Calculated properties

hexagonal Laves phase Al$_{2}$Zr (10-10), 9.1 Å thick film; DFT (r2SCAN); density of electronic states g(E) within roughly 0.2 eV on either side of the Fermi level 0.534 states/eV per atom
WGeSi in Cmcm; PW91; density of electronic states g(E) within roughly 0.2 eV on either side of the Fermi level 0.178 states/eV per atom
MoGeSi (0 0 1) in Cmcm, 4.6 Å thick film; DFT-PBE; density of electronic states g(E) within roughly 0.2 eV on either side of the Fermi level 0.760 states/eV per atom
RhGe in Pnma, (001) surface, 12.9 Å film; DFT-PBE; density of electronic states g(E) within roughly 0.2 eV on either side of the Fermi level 0.434 states/eV per atom
CoRuAl2 in P4/mmm, (110) surface, 4.1 Å film; DFT-PBEsol; density of electronic states g(E) within roughly 0.2 eV on either side of the Fermi level 1.462 states/eV per atom
Si$_{3}$C$_{2}$Ge (1 0 0) in I-4m2, 9.8 Å thick film; PBE+D3(BJ); density of electronic states g(E) within roughly 0.2 eV on either side of the Fermi level 0.128 states/eV per atom
WC-type MoP (11-20), 4.9 Å thick film; r²SCAN+SOC (remark: doubtful); density of electronic states g(E) within roughly 0.2 eV on either side of the Fermi level 0.342 states/eV per atom
HfSTe in P3m1, atomically thin sheet, 3 monolayers; LDA (VWN); density of electronic states g(E) within roughly 0.2 eV on either side of the Fermi level 0.243 states/eV per atom
ThFe2CSi in Cmcm; r²SCAN+rVV10; density of electronic states g(E) within roughly 0.2 eV on either side of the Fermi level 0.566 states/eV per atom
TiHfSi$_{4}$ (0 1 0) in Amm2, 7.2 Å thick film; DFT-PBEsol; density of electronic states g(E) within roughly 0.2 eV on either side of the Fermi level 0.656 states/eV per atom
TaHfN$_{2}$ in P-6m2; DFT-PBE; density of electronic states g(E) within roughly 0.2 eV on either side of the Fermi level 0.332 states/eV per atom; average v$_{F}$ 4.838 10⁵ m/s
hcp Au in P63/mmc, (0001) surface, 21.9 Å film; DFT (LDA); density of electronic states g(E) within roughly 0.2 eV on either side of the Fermi level 0.261 states/eV per atom
Al$_{5}$Mo (10-10) in P6$_{3}$22, 4.2 Å thick film; DFT-PBEsol; density of electronic states g(E) within roughly 0.2 eV on either side of the Fermi level 0.694 states/eV per atom
FeCo in Cmmm; DFT-PBEsol; density of electronic states g(E) within roughly 0.2 eV on either side of the Fermi level 0.891 states/eV per atom; average v$_{F}$ 3.596 10⁵ m/s; spin polarisation in the vicinity of the Fermi level -60.90 %; highest spin magnetic moment among all atomic sites 2.559 Bohr magnetons; vs lab value: FeCo (Pm-3m): ordered moment = 2.9 μB (for Fe, ordered alloy, neutron diffraction and magnetometer)
Pt$_{3}$Se$_{4}$Te$_{2}$ in C2/m; DFT-PBE; density of electronic states g(E) within roughly 0.2 eV on either side of the Fermi level 0.286 states/eV per atom
Al$_{3}$CuNiPt (1 1 0) in P4mm, 8.4 Å thick film; DFT (LDA); density of electronic states g(E) within roughly 0.2 eV on either side of the Fermi level 0.338 states/eV per atom
osbornite (TiN); DFT (LDA); density of electronic states g(E) within roughly 0.2 eV on either side of the Fermi level 0.422 states/eV per atom; average v$_{F}$ 7.060 10⁵ m/s
Ti2NbN3 in P-3m1, (10-10) surface, 7.8 Å film; DFT (LDA); density of electronic states g(E) within roughly 0.2 eV on either side of the Fermi level 0.542 states/eV per atom
CuGaSTe in Pm, sheet, 2 layers; DFT (LDA); density of electronic states g(E) within roughly 0.2 eV on either side of the Fermi level 0.472 states/eV per atom
rock-salt HfN (0 0 1) in Fm-3m, 6.8 Å thick film; DFT-PBEsol; density of electronic states g(E) within roughly 0.2 eV on either side of the Fermi level 0.337 states/eV per atom
SiC (10-10) in P6$_{3}$/mmc, 10.0 Å thick film; PBE+D3(BJ); density of electronic states g(E) within roughly 0.2 eV on either side of the Fermi level 0.449 states/eV per atom
In$_{2}$Cd, (001)-cut slab, t$_{film}$ ≈ 8 Å, surface ∥ parent {111}_cubic, outermost In → Sn; DFT-PBE (remark: doubtful: the k-mesh, or the interpolation on it, may be too coarse); density of electronic states g(E) within roughly 0.2 eV on either side of the Fermi level 0.775 states/eV per atom
PtSn$_{2}$VS$_{8}$ in P2, atomically thin sheet, 2 monolayers; PBE+D3(BJ) (remark: doubtful: the cells may differ in a second way, such as a distortion that only some of them made, so their differences needn't come from the stated change); density of electronic states g(E) within roughly 0.2 eV on either side of the Fermi level 0.203 states/eV per atom
TaSSe in P2$_{1}$/m, atomically thin sheet, 2 monolayers; PBE+D3(BJ); density of electronic states g(E) within roughly 0.2 eV on either side of the Fermi level 0.488 states/eV per atom